crystal, system, method, remark, C_Q(⁶⁷Zn) [MHz], electric-field-gradient (EFG) asymmetry η
amorphous InGaZnO4, "Zn atom (bonded to 4 O; 3.64 Å from the defect) at an O vacancy holding two H (charge 0; as two H on metals; the missing O was bonded to 3 In and 1 Zn; nearest metals Zn at 1.9 Å, In at 2.2 Å, In at 2.2 Å, In at 2.3 Å and Zn at 3.0 Å)", r²SCAN, such values missed their lab check; a learned potential made the glass, 48.6, 0.21